Calculated properties

monoclinic SnSi₅ in No. 12 by PW91 (remark: doubtful: it includes the strain energy of another functional's geometry) -> energy of formation 0.10 eV/atom